Simulation summary

[LDA] HgGa2Se2(010) surface (C2/m), film thickness 3.7 Å: CBM depth below vacuum = 3.88 eV
[PBEsol] ZrO2, (001) film, about 8 Å thick, with S for the outermost O: CBM depth below vacuum = 5.22 eV
[PBEsol] RbZnInAs2(100) surface (C2/m), film thickness 20.2 Å: CBM depth below vacuum = 3.44 eV
[LDA] Sn2Te5(100) surface (C2/m), film thickness 5.8 Å: CBM depth below vacuum = 3.73 eV
[r2SCAN+rVV10] FeAs4(110) surface (C2/m), film thickness 10.5 Å: CBM depth below vacuum = 4.95 eV
[PBEsol] KRhSe2(11-20) surface (R3m), film thickness 9.6 Å: CBM depth below vacuum = 3.49 eV
[PBEsol] Ag2CuPS4(100) surface (I-4), film thickness 5.5 Å: CBM depth below vacuum = 3.72 eV
[PBEsol] Pb4SSe2Te(11-20) surface (R3m), film thickness 10.8 Å: CBM depth below vacuum = 4.01 eV
[PBEsol] ordered Ge0.75Si0.25(010) surface (Pmc2_1), slab thickness 6.9 Å, H-passivated: CBM depth below vacuum = 3.54 eV
[vdW-DF2] CdHg2SSe2(100) surface (Cmc2_1), film thickness 6.4 Å: CBM depth below vacuum = 4.86 eV
[r2SCAN] BaPbCl4(101) surface (P4/mmm), film thickness 4.1 Å: CBM depth below vacuum = 3.59 eV
[PBEsol+D3(BJ)+SOC] WSTe (R3m), sheet, 2 layers (remark: doubtful): CBM depth below vacuum = 3.21 eV